Compound  Space group  System  Method  Remark  Result
Nb4Ta3N7  I4/mmm, No. 139  bismuth-on-niobium substitution (site 1 of 2), 12.5% Bi substitution  hybrid DFT (HSE06)  -  density of states within about 0.4 eV of the Fermi level 0.295 states/eV per atom
Sc2Co3In  P63/mmc  -  rev-vdW-DF2  -  density of states within about 0.4 eV of the Fermi level 1.156 states/eV per atom; spin polarisation near the Fermi level -28.33 %; largest spin moment on one atom 0.495 μB
Al2CuNi  Fm-3m, No. 225  lithium-on-copper substitution, 1/8 substitution  DFT (PBEsol)  -  density of states within about 0.4 eV of the Fermi level 0.235 states/eV per atom
Cu3NiLa3  P-1, No. 2  platinum-on-copper substitution (next to 2 Cu), 1/12 substitution  DFT (r2SCAN)  -  density of states within about 0.4 eV of the Fermi level 0.713 states/eV per atom
Al3Pt2  P-3m1, No. 164  silicon-on-platinum substitution, 1/18 substitution  optB88-vdW  -  density of states within about 0.4 eV of the Fermi level 0.176 states/eV per atom
AlPtU  P-62m, No. 189  neutral platinum-site vacancy (next to 6 Al and 3 U), 27-atom simulation cell  DFT (PBEsol)  -  density of states within about 0.4 eV of the Fermi level 1.904 states/eV per atom; spin polarisation near the Fermi level 58.83 %; net spin moment of the cell 18.23 μB; largest spin moment on one atom 1.861 μB
In2Ag2MgBa  P-3m1, No. 164  lead-on-indium substitution, 12.5% Pb substitution  MS-PBEl  -  density of states within about 0.4 eV of the Fermi level 0.474 states/eV per atom
Zr5Ge3N  P6_3/mcm, No. 193  neutral zirconium-on-germanium antisite, 36-atom simulation cell  DFT (r2SCAN)  -  density of states within about 0.4 eV of the Fermi level 0.469 states/eV per atom
Ga3Ir4ScLa2  C222, No. 21  ruthenium-on-iridium substitution (site 3 of 3), 1/12 substitution  hybrid DFT (HSE06)  -  density of states within about 0.4 eV of the Fermi level 0.420 states/eV per atom
In9AgNi5  P31m, No. 157  neutral indium-on-nickel antisite (next to 8 In and 3 Ni), 30-atom simulation cell  DFT (r2SCAN)  -  density of states within about 0.4 eV of the Fermi level 0.257 states/eV per atom
TaCr2  Fd-3m  -  MS2  -  density of states within about 0.4 eV of the Fermi level 0.942 states/eV per atom
Ta3B2  P4/mbm  Sb substituting for Ta (12-fold site), 1 in 18  hybrid DFT (HSE06)  -  density of states within about 0.4 eV of the Fermi level 0.229 states/eV per atom
PdCoFeMn  P4mm, No. 99  neutral cobalt-site vacancy, 32-atom simulation cell  DFT (r2SCAN)  -  density of states within about 0.4 eV of the Fermi level 0.659 states/eV per atom; spin polarisation near the Fermi level -48.06 %; net spin moment of the cell 66.1 μB; largest spin moment on one atom 3.607 μB
Sr2As3P3  Cm, No. 8  -  DFT (r2SCAN)  -  density of states within about 0.4 eV of the Fermi level 0.054 states/eV per atom; energy of mixing from SrP3 and SrAs3 in the C2/m structure 35.39 meV/atom
Sr3PtGa3Ge2  P31m  neutral Pt-on-Ga antisite, 27-atom cell  DFT (PBEsol)  -  density of states within about 0.4 eV of the Fermi level 0.454 states/eV per atom
ZrInTe  P4/nmm  Se substituting for Te, 1 in 8  DFT (r2SCAN)  -  density of states within about 0.4 eV of the Fermi level 0.522 states/eV per atom
CaIn5O8  F-43m  -  DFT (LDA)  -  density of states within about 0.4 eV of the Fermi level 0.102 states/eV per atom
NbTaSr2O6  P4/mmm, No. 123  neutral niobium-on-tantalum antisite, 40-atom simulation cell  DFT (PBEsol)  -  density of states within about 0.4 eV of the Fermi level 0.248 states/eV per atom
AlZnAu2Mg  P3m1, No. 156  neutral zinc-on-magnesium antisite, 30-atom simulation cell  DFT (PBEsol)  -  density of states within about 0.4 eV of the Fermi level 0.245 states/eV per atom
InHf4C2As  P-6m2, No. 187  neutral carbon-on-arsenic antisite, 32-atom simulation cell  hybrid DFT (HSE06)  -  density of states within about 0.4 eV of the Fermi level 0.320 states/eV per atom
Al6RhIr5  Cmmm, No. 65  -  MS0  -  density of states within about 0.4 eV of the Fermi level 0.309 states/eV per atom
ZnPd7As2Te2  I4/mmm, No. 139  -  MS-B86bl  -  density of states within about 0.4 eV of the Fermi level 0.409 states/eV per atom
Ca3RhZn3  P-1  Sr substituting for Ca (8-fold site), 1 in 12  HISS  -  density of states within about 0.4 eV of the Fermi level 0.470 states/eV per atom
D03 Fe3Ge  -  copper-on-iron substitution (next to 8 Fe), 16.7% Cu substitution  hybrid DFT (HSE06)  -  density of states within about 0.4 eV of the Fermi level 0.390 states/eV per atom; spin polarisation near the Fermi level -43.15 %; net spin moment of the cell 13.33 μB; largest spin moment on one atom 3.015 μB
TiPd6Bi  P4/mmm  -  MS-B86bl  -  density of states within about 0.4 eV of the Fermi level 0.509 states/eV per atom
Zn10Ni2Sc  P-1, No. 2  -  AM05  -  density of states within about 0.4 eV of the Fermi level 0.439 states/eV per atom
Ni2Ti2HfSi3  Pm, No. 6  -  DFT (LDA)  -  density of states within about 0.4 eV of the Fermi level 0.833 states/eV per atom
bismuth oxytelluride  I4/mmm, No. 139  hydrogen-on-oxygen substitution, 10% H substitution  mBEEF  -  density of states within about 0.4 eV of the Fermi level 0.188 states/eV per atom
Cu2SrO3  Cmmm, No. 65  carbon-on-oxygen substitution (6-fold site), 5.56% C substitution  r2SCAN+rVV10  -  density of states within about 0.4 eV of the Fermi level 0.381 states/eV per atom
Ga3AuV12  Pmmm, No. 47  neutral gallium-site vacancy (site 2 of 2), 32-atom simulation cell  AM05  -  density of states within about 0.4 eV of the Fermi level 1.318 states/eV per atom
Zn6NbTi  P4/mmm, No. 123  -  HSEsol  -  density of states within about 0.4 eV of the Fermi level 0.437 states/eV per atom
zirconium triselenide  -  antimony-on-selenium substitution (3-fold site) in a sheet, 16.7% Sb substitution  DFT (r2SCAN)  doubtful: the cells may differ in a second way, such as a distortion that only some of them made, so their differences needn't come from the stated change  density of states within about 0.4 eV of the Fermi level 0.235 states/eV per atom